Simulation summary

compound	space group	system	theory	remark	result
BaCoSi2	Pmmn	(100)-oriented surface, film thickness 3.9 Å	PBEsol+DMFT	-	largest local d moment surviving at long times in the paramagnet 0.565 Bohr magnetons; highest instantaneous on-site magnetic moment of the d electrons 1.367 Bohr magnetons; quasiparticle mass enhancement 1/Z 1.913
Cu2HgSnS2Te2	C2	zinc-for-copper substitution, 1 out of 8	DFT (LDA)	-	average DOS within approximately ±0.4 eV of the Fermi level 0.224 states/eV per atom
CdHg2S2Se	Cmc21	-	DFT-r2SCAN	-	cell volume per atom 26.9 Å3/atom
Rh5Co7	P3m1	-	PET-OMat-S (machine-learned potential)	-	Hill-averaged shear modulus G_H 105.7 GPa; Young's modulus (Voigt–Reuss–Hill average) 261.3 GPa; elastic constant C11 322.3 GPa; elastic constant C12 92.27 GPa; elastic constant C13 78.72 GPa; elastic constant C33 341.0 GPa
Yb2Ni4AsP3	Amm2	-	DFT-PBEsol	doubtful: it relaxed to a cell whose proportions differ from the given one's by over 8%	aggregate compressional wave velocity V_P 5.125 km s⁻¹; transverse acoustic velocity v_T in polycrystalline form 2.825 km s⁻¹; Debye temperature from elastic constants 389.4 K
Ag2HgSnS2Se2	P1	-	DFT-r2SCAN	-	cell volume per atom 26.3 Å3/atom
Pd5Au	C2/m	(010)-oriented surface, film thickness 12.4 Å	DFT-r2SCAN	-	computed energy gap 0.00 eV
SrZn2GeSi	I4mm	-	PET-OMAD-S (machine-learned potential)	without LO-TO splitting	highest phonon wavenumber at q = 0 (without LO–TO splitting) 331 1/cm
GaAlBi2	R3m	(11-20) surface, 11.2 Å film	rev-vdW-DF2	doubtful: it includes the strain energy of another functional's geometry	surface formation energy 0.48 J/m²
Pb4Sn4S4TeSe3	Cm	-	N12	doubtful: the gap is so narrow that the bands may be inverted	CBM effective mass 0.13 m₀
YFeAl4	Pmma	-	PET-OMat-S (machine-learned potential)	-	cell volume per atom 17.2 Å3/atom
Cs2MoO2S2	C2/c	(001) surface, 4.4 Å film	DFT-HSE06	-	mean NN distance 2.260 Å; extent of the slab's atomic coordinates along the surface normal 3.328 Å; shortest interatomic distance 1.742 Å